Computed values

| formula | symmetry | case | functional | volume [Å³ per atom] |
|---|---|---|---|---|
| CaCoGa6 | P4/mmm, #123 | - | MS-PBEl | 17.8 |
| TiCo5 | Cm, #8 | biaxial ε_∥ = -0.75%, (010) plane | PBEsol | 10.9 |
| HgCu7 | Fm-3m, #225 | - | LDA | 12.1 |
| Ti2Ni3Rh3 | R-3m, #166 | - | PET-OMat-S (machine-learned potential) | 13.1 |